bare W(110), surface W atom (bonded to H and 10 W, and to O of the adsorbate; 0.1 Å above the adsorbate-free surface's top heavy atom) beside the adsorbed product of the step H2O → OH* + H* (H2O dissociates at a bond to H), coverage 0.88 per nm²; r²SCAN+rVV10 (remark: the product may have lower forms); bond length d(W-H): 2.04 Å; shortest W–W bond length: 2.69 Å; maximum bond distance r_max(W–W): 3.18 Å; W–O bond length to the adsorbate: 2.25 Å